First-principles data

Within r²SCAN, hafnium interstitial migration in CuAu-type In$_{0.5}$Ga$_{0.5}$As (an ordered alloy, path: the lowest for long-range travel within one plane, charge +2) (remark: not checked against measurements) is found to have a migration barrier of 1.13 eV.
Within RPBE, diffusion of the interstitial H along the (112)[1-10] symmetric tilt grain boundary in C11b WSi2 (remark: not checked against measurements) is found to have a migration barrier (along [1-10]) of 0.72 eV, a migration barrier (along [11-1]) of 1.17 eV, a migration barrier in the easiest direction minus the bulk's of 0.41 eV and a migration barrier in the easiest direction minus the bulk's, plus the segregation energy of -0.63 eV.
Manganese interstitial migration in wurtzite GaN (path: the lowest for long-range travel within one plane, charge +2) was studied in r²SCAN (remark: not checked against measurements), where its migration barrier equals 1.45 eV.
Cobalt interstitial migration in vanadium nitride (V$_2$N) [#162] was studied in PBEsol on r2SCAN geometries (remark: not checked against measurements), where its migration barrier (within the (001) plane) equals 1.77 eV, its migration barrier (in all three dimensions) equals 2.15 eV and its solution energy at the highest saddle (against bulk Co) equals 5.06 eV.
Within HSE06 on r2SCAN geometries, vacancy-assisted ruthenium migration in vanadium aluminum carbide (V$_2$AlC) [#194] (substitutional on the Al site, paired with V_Al) (remark: not checked against measurements; a hybrid on so coarse a k-mesh is unreliable in a metal; activation energies built on it missed their lab check) is found to have a migration barrier (within the (001) plane) of 1.24 eV and a top of the highest hop in which the guest moves (above the lowest guest-vacancy pair) of 1.24 eV.
Within GGA-PBEsol, Rh monovacancy diffusion within the plane of the Σ3(111)[1-10] STGB in RhAl (CsCl prototype) (remark: not checked against measurements) is found to have a migration barrier (along [1-10]) of 2.04 eV, a migration barrier (along [11-2]) of 2.04 eV, a migration barrier in the easiest direction minus the bulk's of -1.54 eV and a migration barrier in the easiest direction minus the bulk's, plus the segregation energy of -1.74 eV.
Cu migration by the interstitial mechanism in NbC [Fm-3m] was studied in optB86b-vdW on r2SCAN geometries (remark: not checked against measurements), where its migration barrier (in all three dimensions) equals 2.33 eV and its solution energy at the highest saddle (against bulk Cu) equals 7.89 eV.
Molybdenum interstitial migration in tungsten carbide (W$_2$C) [#162] was studied in HSE06 on r2SCAN geometries (remark: not checked against measurements; a hybrid on so coarse a k-mesh is unreliable in a metal), where its migration barrier (within the (001) plane) equals 0.85 eV.
the Al adatom on Al-terminated L10 TiAl(111) (ideal cut, lowest-energy termination) was studied in GGA-PBEsol (remark: the same calculation in r2SCAN missed its lab check on pure metals' adatoms; this ideal face wouldn't be stable in equilibrium), where its migration barrier (along [1-10]) equals 1.01 eV and its migration barrier (across [1-10]) equals 1.08 eV.
Within r²SCAN, the Rh vacancy on Rh/Si-terminated MnP-type RhSi(101) (top atoms shifted to the lowest form found in the cut's own cell) (remark: this method missed its lab check on pure metals' adatoms; a lower path may exist) is found to have a migration barrier (along [010]) of 1.87 eV, an activation energy of diffusion, formation plus migration (along [010], stoichiometric crystal at 300 °C) of 3.01 eV, a migration barrier (across [010]) of 2.74 eV and an activation energy of diffusion, formation plus migration (across [010], stoichiometric crystal at 300 °C) of 3.88 eV.
Within r²SCAN, gold interstitial migration in ferroelectric orthorhombic HfO$_2$ (path: the lowest for long-range travel along one line, charge +3) (remark: not checked against measurements) is found to have a migration barrier of 2.02 eV.
Within RPBE, diffusion of the Mo self-interstitial in bulk tetragonal MoSi2 (remark: the same calculation in r2SCAN missed its lab check) is found to have a migration barrier of 1.26 eV.
Ruthenium vacancy diffusion in Ru [#194] (host-atom diffusion) was studied in RPBE on r2SCAN geometries (remark: not checked against measurements), where its migration barrier (in all three dimensions) equals 2.15 eV.
The aluminum self-interstitial in Al$_3$Ti intermetallic [#139] (D0_22 structure) was studied in GGA-PBEsol (remark: the same calculation in r2SCAN missed its lab check on diffusion in compounds), where its migration barrier (in the basal plane) equals 1.04 eV, its activation energy of diffusion, formation plus migration (in the basal plane, stoichiometric crystal at 300 °C) equals 3.37 eV, its migration barrier (along c) equals 1.53 eV and its activation energy of diffusion, formation plus migration (along c, stoichiometric crystal at 300 °C) equals 3.86 eV.
Within HSE, magnesium interstitial migration in bixbyite In$_2$O$_3$ (path: the lowest for long-range travel, charge +2) (remark: not checked against measurements) is found to have a migration barrier of 1.08 eV, a migration volume (positive if pressure raises the barrier) of 6.4 Å³, a slope of the migration barrier with tensile biaxial strain in the (001) plane (minimum over orientations) of -122 meV/%, a slope of the migration barrier with tensile biaxial strain in the (001) plane (maximum over orientations) of -25 meV/%, a slope of the migration barrier with tensile strain under uniaxial stress along [110] (minimum over orientations) of -96 meV/% and a slope of the migration barrier with tensile strain under uniaxial stress along [110] (maximum over orientations) of 58 meV/%.
Vacancy-assisted silver migration in zirconium nitride (ZrN) [#225] (substitutional on the Zr site, paired with V_Zr) was studied in PBEsol on r2SCAN geometries (remark: not checked against measurements; activation energies built on it missed their lab check), where its migration barrier (in all three dimensions) equals 3.39 eV and its top of the highest hop in which the guest moves (above the lowest guest-vacancy pair) equals 0.43 eV.